First-principles data

HSE06 ΔSCF on r²SCAN+rVV10 geometries run on germanium (100) surface (2×1) whose dimers each carry one hydrogen atom and one SH group, with all the groups on the same side of the row, F atom (in F5W; bonded to W; F-W 1.89 Å) of the adsorbed product of the step S-H* + WF6 → S-WF5* + HF, adsorbed at an areal density of 0.78/nm² (remark: not checked against measurements; the product may have lower forms; less sure, as electrons probably drifted into a level that the hole pulls down) finished: core-level F 1s binding-energy shift (relative to F bonded to W in gaseous WF6) = -4.03 eV